DFT results

Q: What does DD-RSH-CAM give for S on O's site in HfZrO4 in P21 (an ordered alloy, on the 2a site with 2 Zr + 1 Hf + 1 O neighbours at a mean 2.21 Å) (remark: a charge may not be stable)?
A: The zero phonon line (hole capture at charge -1) is 6.04 eV, the relaxation energy (hole capture at charge -1) is 0.70 eV, the mean phonon energy (hole capture at charge -1) is 70 meV, the lower bound on the Huang Rhys factor (hole capture at charge -1) is 9.9, the classical barrier to nonradiative capture (hole capture at charge -1) is 10.26 eV and the emission peak if radiative (hole capture at charge -1) is 5.34 eV.

Task: estimate the DD-RSH-CAM result for a sulfur substitutional in cubic diamond (carbon).
Answer: zero phonon line (electron capture at charge +2) 2.82 eV, relaxation energy (electron capture at charge +2) 0.39 eV, mean phonon energy (electron capture at charge +2) 93 meV, lower bound on the Huang Rhys factor (electron capture at charge +2) 4.2, classical barrier to nonradiative capture (electron capture at charge +2) 3.80 eV and emission peak if radiative (electron capture at charge +2) 2.43 eV

Task: estimate the HSE06 hybrid DFT result for erbium substituting for silicon in 3C-silicon carbide in No. 216 (remark: not checked against measurements).
Answer: zero phonon line (electron capture at charge 0) 1.34 eV, relaxation energy (electron capture at charge 0) 0.52 eV, mean phonon energy (electron capture at charge 0) 72 meV, lower bound on the Huang Rhys factor (electron capture at charge 0) 7.2, classical barrier to nonradiative capture (electron capture at charge 0) 0.32 eV and emission peak if radiative (electron capture at charge 0) 0.82 eV